First-principles data

compound & case & functional & remark & result \\
\hline
unpassivated clean AlN(10-10) surface & reaction Mg(C5H5)2(g) → MgC5H5* + C5H5* (dissociative adsorption; MgC5H5 goes to the Al atom and C5H5 to the N atom) at two top atoms that face each other across a trough (bare Al and bare N), in-plane supercell area 1.23 nm² & ωB97M-V//r2SCAN+rVV10 & not checked against measurements & E_ads of the unreacted molecule (negative = bound) -3.60 eV \\
NH2-terminated α-cristobalite SiO2(101) (4.9 groups per nm²) & reaction N-H* + GaMe3 → N-GaMe2* + CH4 (first ligand exchange), A_cell = 1.63 nm² & HSE06-D3(BJ)//r2SCAN+rVV10 & not checked against measurements; the surface is metastable, as it has a lower form & binding energy of the reactant to the surface (negative if bound) -1.15 eV; energy of reaction ΔE_r (reactants and products both separated) -1.12 eV; final-state energy with the by-product desorbed, referenced to the isolated reactants (best site found) -1.36 eV; reaction energy ΔE_r before product desorption, referenced to the separated reactants -1.36 eV; desorption energy of the gaseous byproduct 0.24 eV \\